indium zinc oxide (amorphous, 1 In per 2 Zn), Zn atom (bonded to 5 O at 1.93 to 2.31 Å), defect-free, quenched sample 4 | r2SCAN with semicore states (remark: such values missed their lab check; a learned potential made the glass) | zinc-67 quadrupolar coupling C_Q -17.4 MHz
indium gallium oxide (amorphous, 3 In per 1 Ga), nearest metal to an H on metal at an O vacancy holding one H (charge -1; with two electrons trapped on metals) | r2SCAN (remark: such values missed their lab check, which had only other elements; a learned potential made the glass; most sites may ionize in a larger cell; some sites aren't minima in HSE06; most sites are probably less stable than at charge +1) | mean absolute nuclear quadrupole coupling constant C_Q of indium-115 across 7 sites where that atom is indium 298 MHz | min abs(C_Q) for ¹¹⁵In over 7 sites where that atom is In 77 MHz | unsigned quadrupolar coupling C_Q of the ¹¹⁵In nucleus, greatest value among 7 sites where the species is In 600 MHz | SD (1σ) of abs(C_Q) for ¹¹⁵In over 7 In sites 167 MHz | magnitude of the ¹¹⁵In quadrupole coupling constant C_Q (e²qQ/h), mean of 3 sites bonded to 4 O and 1 H 311 MHz | magnitude of the ¹¹⁵In quadrupole coupling constant C_Q (e²qQ/h), mean of 4 sites bonded to 5 O and 1 H 288 MHz
NH2 adsorbed on Si(111) with monolayer OH termination of the top Si atoms, coverage 0.87 per nm², intact | HSE06-D3//r2SCAN+rVV10 (remark: not checked against measurements; an idealized termination) | adsorption energy E_ads (negative = exothermic) -1.84 eV
zinc-blende Si0.5Ge0.5, Mn at an interstitial site, an ordered alloy, charge +2, spin 5/2, about Td symmetry, nucleus: Si with 4 Ge at 2.40 Å, 6.07 Å from the atom with the most spin, mean of 12 alike | r2SCAN on HSE06 geometries (remark: the isotropic part lacks core polarization) | ²⁹Si isotropic hyperfine coupling constant -0.55 MHz | A_dip(²⁹Si) (A∥ = A_iso + 2A_dip) -0.23 MHz
amorphous mixed oxide of indium, gallium and zinc in the atomic proportions 1:2:1, In atom (bonded to 7 O; to 6 O without the defect; 3.96 Å from the defect) at an O vacancy holding two H (charge 0; as two H on metals; the missing O was bonded to 2 Ga and 1 Zn; nearest metals Ga at 1.7 Å, Zn at 2.6 Å, Ga at 2.6 Å, Ga at 3.1 Å and Ga at 3.1 Å) | LAK on r2SCAN geometries (remark: such values missed their lab check, which had only other elements; a learned potential made the glass; includes a lasting rearrangement of the glass) | ¹¹⁵In C_Q -156 MHz
bare Pd(111), As atom (bonded to 3 Pd of the surface) of reacted AsH3 (split into As (on Pd) and 3 × H (on Pd)), coverage 0.95 per nm² | r2SCAN+rVV10 (remark: other products may be lower) | min. As-Pd bond length (to surface) 2.32 Å | maximum As–Pd bond distance to the substrate 2.35 Å | perpendicular height above the outermost heavy atom of the adsorbate-free substrate 1.7 Å
aluminum (100) (clean starting surface, added chlorine coverage 6.3 nm⁻²), recoil ejection of AlCl from the surface, kick along the outward normal to the group fragment of 1 Al and 1 Cl as a whole with ligands that it shared with its neighbours, which has 7 Al-Al and 1 Cl-Al bonds to the surface and whose Al lies 5.03 Å below the highest atom, 1.27 nm² cell at 0 K | r2SCAN molecular dynamics (remark: not checked against measurements) | outward kinetic energy left to the fragment of 1 Al and 1 Cl once it has escaped (estimated after a recoil of 4.885 eV) 0.25 eV | outward kinetic energy left to the fragment of 1 Al and 1 Cl once it has escaped (estimated after a recoil of 5.03 eV) 0.35 eV | outward kinetic energy left to the fragment of 1 Al and 1 Cl once it has escaped (estimated after a recoil of 5.333 eV) 0.54 eV | outward kinetic energy left to the fragment of 1 Al and 1 Cl once it has escaped (estimated after a recoil of 6.054 eV) 1.10 eV
wz-Al0.75Sc0.25N:Zn,Hf with 8.33% Zn and 8.33% Hf as percentages of all cation sites, stress-free, one quasi-random Al28Sc12Hf4Zn4N48 cell, uniform polarization reversal through the layered hexagonal structure | LDA (remark: the same calculation in r2SCAN+rVV10 missed its lab check; real films switch at far lower fields) | forward-switching intrinsic Ec, from the steepest gradient of the energy–polarization path 7.4 MV/cm | intrinsic coercive field for backward switching, from the steepest slope of the energy path 7.0 MV/cm
Al7 B1 N8 (Cm), substitutional Co on the Al site, an ordered alloy, on the 4b site with 4 N neighbours at a mean 1.90 Å | HSE06 (remark: this method missed its lab check on levels) | PL band width W(300 K) for electron capture by the 0 state 0.60 eV
pristine p(2×2)-reconstructed Ge(100) with buckled dimers, O atom (in CH3O; bonded to C, and to Ge of the surface) of the adsorbed product of the step MeOH → OMe* + H* (MeOH dissociates at a bond to H), coverage 0.78 per nm² | r2SCAN+rVV10 (remark: the product may have lower forms) | oxygen–carbon bond length 1.42 Å | oxygen–germanium bond distance to the surface 1.79 Å | perpendicular height above the outermost heavy atom of the adsorbate-free substrate 1.2 Å
adsorbate-free W (110) facet, C atom (bonded to 2 H and 2 C; one of 2 alike) of intact adsorbed trimethyl(pyrrolidino)silane, coverage 0.88 per nm² | PBEsol ΔSCF on r2SCAN+rVV10 geometries (remark: not checked against measurements) | core-level C 1s binding-energy shift (relative to C bonded to 2 H and 2 C in gaseous SiMe3(NC4H8), after adding the adsorbate-free surface's work function) -0.09 eV
In at the Mo/β-Si3N4 coincidence phase boundary, (110) plane of Mo against (0001) plane of β-Si3N4, one solute atom per 1.05 nm², matched at 15:2 surface cells, rotated by 19.5°, Si3N4 strained by 3.6% and 1.5% | PBEsol (remark: the same calculation in r2SCAN missed its lab check; an idealized interface, with no sites tried inside the Si3N4; the fracture surfaces are metastable) | change in Griffith work of interfacial separation per solute atom (Rice-Wang, negative if embrittling), solute on the molybdenum fracture surface -1.17 eV
Zn2SnO4 (P4122):Hf_Zn 6.25%, 1.5×10²¹ cm⁻³, periodic array of neutral dopants, site beside 6 O, at the undoped r2SCAN lattice, site symmetry 2, no spin-orbit coupling | LAK on r2SCAN geometries (remark: the same calculation in HSE06 missed its lab check; another form is close in energy, and other methods may prefer it) | Fermi level with the valence band maximum set to zero 4.101 eV | increase in the optical gap ΔEg,opt 1.838 eV | electron optical effective mass 0.617 m0 | unscreened Drude plasma energy 2.63 eV
rock salt Zn0.67Mg0.33O with S on 4.17% of the anion sites, stress-free, one quasi-random Zn32Mg16O46S2 cell | LDA (remark: not checked against measurements) | a 4.235 Å
Si3H8* scission to SiH3SiH2SiH2* + H* on Si-terminated IrSi (011) (axis convention b < a < c) precovered by 5.1 F nm⁻², 1.57 nm² cell | RPBE//rev-vdW-DF2 | Ea,rev (from separately adsorbed products) 1.55 eV
ordered Hf0.5Zr0.5O2 (Pc), substitutional Sb on the Hf site, polar orthorhombic phase, Hf and Zr in alternate (001) planes, charge 0, spin 1/2, about C1 symmetry, nucleus: Hf with 7 O at 2.06 to 2.26 Å, 3.69 Å from the atom with the most spin | r2SCAN on HSE06 geometries (remark: this charge is never the stable one; the isotropic part lacks core polarization) | isotropic component of the ¹⁷⁷Hf hyperfine tensor 3.74 MHz | dipolar ¹⁷⁷Hf hyperfine coupling constant T (A∥ = a_iso + 2T) 0.61 MHz
Si dangling bond back-bonded to three Si atoms near the HfO2/Si(001) interface, 0.7 Å into the Si from interface 2, the lower (001) face of Si against HfO2, total charge 0, reaction: Si-F + H2O → Si-OH + HF | HISS (remark: one path at one site in one model; an end point may not be fully relaxed; the path dips below its end; not checked against measurements) | final-state energy EFS measured from the neutral passivated site and gas-phase H2O at infinite separation -0.30 eV
amorphous mixed oxide of indium, gallium and zinc in the atomic proportions 2:1:1, O atom (bonded to 2 In, 1 Ga and 1 Zn; to 2 In and 1 Ga without the defect; 2.52 Å from the defect) at an O vacancy with one H 2.1 Å away (charge -1; as H on metal; the missing O was bonded to 2 Ga and 1 Zn; the metals nearest to the vacant site are Ga at 1.6 Å, Zn at 1.9 Å, Ga at 1.9 Å, Ga at 2.7 Å and Zn at 3.4 Å) | HSE06 on r2SCAN geometries (remark: such values missed their lab check; a learned potential made the glass; it may ionize in a larger cell; metals trap two of the electrons, and in HSE06 such forms are almost never as stable as charge +1) | nuclear quadrupole coupling constant C_Q of ¹⁷O 2.87 MHz
monoclinic hafnium dioxide, substitutional N on the O site neighboring substitutional Ca on the Hf site, charge +1, spin 1, on the O site with 3 Hf at a mean 2.08 Å, about C1 symmetry, nucleus: O with 4 Hf at 2.13 to 2.28 Å, 2.54 Å from the atom with the most spin | PBEsol on HSE06 geometries | isotropic part of the ¹⁷O hyperfine tensor -2.12 MHz | ¹⁷O anisotropic HFCC A_aniso (A∥ = A_iso + 2A_aniso) -2.00 MHz | ¹⁷O quadrupolar coupling constant CQ -0.96 MHz | Voronoi spin population of the atom 0.025 electrons
surface reaction AlHF2_ads → AlHF_ads + F_ads on single-crystal Ir(111) | optB88-vdW//rev-vdW-DF2 (remark: the same calculation in rev-vdW-DF2 missed its lab check; no saddle was found on the path; the top lies below the separated reactants or products) | E_max of the proposed path vs. gas-phase reactant -1.40 eV
interstitial Cl near the interface of amorphous Al2O3 on amorphous InGa3Zn2O8, 1.3 Å into the amorphous InGa3Zn2O8 from interface 2, bonded to 1 Ga + 1 In + 1 Zn at charge +1, bonded to 1 Ga + 1 Zn at charge -1 | HSE06 (remark: one site in one model; a metastable level; includes a wider rearrangement of the stack; the defect moves or rebonds away from this site; this method missed its lab check) | 0/-1 trap level above the valence band edge of amorphous InGa3Zn2O8 1.17 eV | (0/-1) charge transition level below the CBM of amorphous InGa3Zn2O8 1.69 eV | 0/-1 trap level above the valence band edge of amorphous Al2O3 0.78 eV | (0/-1) charge transition level below the CBM of amorphous Al2O3 4.65 eV
bare (110)-oriented Mo, band of the rock of CH3 bonded to three Mo (mixed with the torsion of CH3 bonded to three Mo; the lower in wavenumber of 2 such; one mode per cell) at the reacting site after the step AlMe3 → AlMe2* + Me*, 1.1 nm² cell | rev-vdW-DF2 (remark: not checked against measurements; the product may have lower forms) | IR band intensity per simulation cell (electric field along the surface normal) 0.0 km/mol
hydroxylated α-Al2O3(0001), with 15.3 bridging OH per nm², band of the Al-O stretch of OH bonded to two Al (mixed with the bend of OH bonded to two Al; 2 modes per cell) at the reacting site after the step Ru(dmbd)(CO)3 → Ru(dmbd)(CO)2* + CO (dmbd = 2,3-dimethylbutadiene), 1.4 nm² cell | PBEsol (remark: not checked against measurements; the product may have lower forms; less sure, as it couples to atoms that were held) | IR band intensity per simulation cell (electric field along the surface normal) 42 km/mol
CaTiO3–CaZrO3 perovskite superlattice with (111) orientation, 3 and 1 cation planes in turn, stress-free, space group P21/c | r2SCAN+rVV10 (remark: not checked against measurements) | effective number of nearest neighbors around Ti 6 | maximum displacement of titanium atoms from their ideal sites 0.03 Å | mean distance between zirconium and its coordinating neighbours 2.074 Å | shortest Zr–ligand distance 2.071 Å | effective number of nearest neighbors around Zr 6 | maximum displacement of zirconium atoms from their ideal sites 0.00 Å
AlN(10-10), with one OH on each top Al and one H on each top N, surface O atom (bonded to 2 H and Al; donating an H bond to Cl, donating an H bond to O; level with the adsorbate-free surface's top heavy atom) beside intact adsorbed BCl3, coverage 1.08 per nm² | HSE06 ΔSCF on r2SCAN+rVV10 geometries (remark: its lab check passed, but had no case like this; the surface is metastable, as it has a lower form; a bond of the surface opens) | O 1s BE (vs. E_vac of the adsorbate-free surface, one-point calibration to experiment) 538.69 eV
second transition state in the aqueous cleavage of the Si-O bond of Si(NH2)3-OSiH3 (a cluster model of silicon oxynitride) by OH⁻ with N(CH3)4⁺, 3 further explicit waters, etchant at 1 mol/L, its parts already together, associative path; at this point: Si-O breaks | ωB97M-V/SMD//B3LYP-D4 | bond order (Wiberg) of the Si–O linkage to the departing fragment 0.20 | central Si atomic charge (IAO) 1.75 e | IAO charge on the leaving O -1.06 e
the first transition state in the aqueous cleavage of the Si-O bond of Si(CH3)2-O in the ring Si(CH3)2O(SiH2O) (a cluster model of a low-k organosilicate) by water, 3 further explicit waters, in pure water, associative path; at this point: Si-O forms | B3LYP-D4/C-PCM | r(Si–O_leaving) 1.735 Å | magnitude of the imaginary vibrational frequency 66 cm-1 | interatomic distance r(Si-O) for the developing bond 2.776 Å | entering group–reaction centre–leaving group angle 163 degrees
4H-SiC (P63mc), P on C's site next to a vacancy of C, on the hexagonal site of C and the quasi-cubic site of C, net spin 0 μB at charge +1 and 1 μB at charge 0 | DD-r2SCAN + one-dimensional multiphonon theory with HSE06 coupling (remark: one charge is never the lowest (negative U); from an extrapolated curve; other routes probably dominate; such values missed their lab check badly, and real capture can be far faster) | σn (direct multiphonon, 300 K, q = +1) 8.1e-17 cm²
OH-covered β-Ga2O3(010) (terminal hydroxyl density 5.8 nm⁻², bridging hydroxyl density 5.8 nm⁻²), surface O atom (bonded to H and Ga, and to Si of the adsorbate; donating an H bond to Cl; 0.2 Å below the adsorbate-free surface's top heavy atom) beside reacted SiMe3Cl (split into C3H9Si (on O) and Cl (on Ga)), coverage 0.73 per nm² | r2SCAN on r2SCAN+rVV10 geometries (remark: other products may be lower) | ground-state Bader charge of O -1.49 e | O Bader charge (core-hole state, incl. hole charge) -0.95 e
zinc-blende ZnS(110), with one H2S for each top Zn, a third of them split into SH and H, band of the S-H stretch of weakly hydrogen-bonded SH2 bonded to Zn (the 3rd highest in wavenumber of 3 such; 2 modes per cell) at the reacting site before the step S-H* + SiMe3(NMe2) → S-SiMe3* + HNMe2, 1.2 nm² cell | r2SCAN+rVV10 (remark: rough for a hydrogen-bonded group) | Morse-estimated fundamental ν01 2137 cm-1
Al2O3 on GaN(0001), O atom (bonded to 1 H at 0.97 Å and 2 Al at 1.81 to 2.01 Å; bonded to the added H; 2.9 Å into the amorphous Al2O3 from the interface at the Ga face (0001) of GaN) at interstitial H (charge +1; 2.6 Å into the amorphous Al2O3 from the interface at the Ga face (0001) of GaN) in a stack | r2SCAN ΔSCF on HSE06 geometries (remark: atoms' shifts narrowly missed their lab check; one small model of the interface; the glass has partly ordered) | defect-induced shift in the O 1s binding energy of the same atom 2.56 eV
SiO2(101) (α-cristobalite, 4.9 single silanols/nm²), reaction O-SiHCl(OH)* + H2O → O-SiH(OH)2* + HCl (co-reactant's ligand exchange; following O-H* + SiHCl3 → O-SiHCl2* + HCl and then O-SiHCl2* + H2O → O-SiHCl(OH)* + HCl; the grafted Si is bonded to one O of the surface), 1.63 nm² cell | transition-state theory on HSE06-D3(BJ)//r2SCAN+rVV10 with a ωB97M-V cluster correction (remark: r2SCAN+rVV10 missed its lab check on barriers; a higher saddle may lie on the way) | lg(r/s⁻¹) per vacant site for reaction from the gas phase at 100 °C and 1 Torr -3.8 | lg(r/s⁻¹) per vacant site for reaction from the gas phase at 200 °C and 1 Torr -2.8 | lg(r/s⁻¹) per vacant site for reaction from the gas phase at 300 °C and 1 Torr -2.1 | lg(r/s⁻¹) per vacant site for reaction from the gas phase at 400 °C and 1 Torr -1.6 | log10(kf/s⁻¹) at 100 °C starting from the adsorbed pre-reaction complex -2.1 | log10(kf/s⁻¹) at 200 °C starting from the adsorbed pre-reaction complex 0.8